| Formula | Symmetry | System | Method | Remark | Result |
|---|---|---|---|---|---|
| Ag₂ZnSiSe₄ | Pc, no. 7 | - | PET-OMAD-S (machine-learned potential) | - | volume 23.5 Å³/atom |
| ZrNbV₄ | F4̄3m, no. 216 | +0.5% [111] uniaxial strain | hybrid DFT (HSE06) | - | volume 15.4 Å³/atom |
| Mg₄Zn₃HgAs₄ | P1, no. 1 | - | DFT (PBEsol) | - | volume 20.6 Å³/atom |
| TaNb₂Ag₆In₃ | Cmmm, no. 65 | - | PET-OMAD-S (machine-learned potential) | doubtful: the cell isn't fully relaxed | softest optical mode frequency at q = 0 (negative if unstable) 58.53 cm^-1 |
| LaAlF₆ | Fm3̄m, no. 225 | - | PBEsol+SOC | without LO-TO splitting | ω_max(Γ) 622 cm^-1 |
| Heusler GdPd₂In | - | ε_biax = -1% in the (001) plane | DFT (r2SCAN) | - | total magnetic moment per atom 1.83 Bohr magnetons per atom |
| VInO₂ | R3̄m, no. 166 | - | DFT-LDA | doubtful | volume 12.0 Å³/atom |
| TiSiC2 | P63mc | -4.5% biaxial strain in the (10-10) plane, other dimensions held | rMS-RPBEl | - | calculated direct band gap 1.097 eV |
| CuNi₃In₄ | Im3̄m, no. 229 | - | MACE-MPA-0 (machine-learned potential) | - | volume 16.0 Å³/atom |
| PdRh₂Zn | I4̄m2, no. 119 | - | DFT (PBEsol) | - | E_form -0.17 eV/atom |
| Ba₂AuCuAs₂ | Amm2, no. 38 | - | PET-MAD-S 1.6 (machine-learned potential) | - | volume 26.4 Å³/atom |
| WS₂O | P6/mmm, no. 191 | - | DFT-LDA | - | calculated band-gap energy 0.00 eV |
| Na₂PbSnCl₆ | R3, no. 146 | - | hybrid DFT (HSE06) | - | calculated band-gap energy 4.23 eV |
| Sr₂GeI₆ | R3̄m, no. 166 | - | PET-OMAD-S+D3(BJ) (machine-learned potential) | - | softest optical mode frequency at q = 0 (negative if unstable) 18.64 cm^-1 |
| hcp Ar | - | at 4 gigapascals | HSE06+D3 | - | volume strain ε_V -35.85 % |
| ordered MgSe₀.₅Te₀.₅ | I4̄2d, no. 122 | at 3 gigapascals | hybrid DFT (HSE06) | - | calculated band-gap energy 3.51 eV |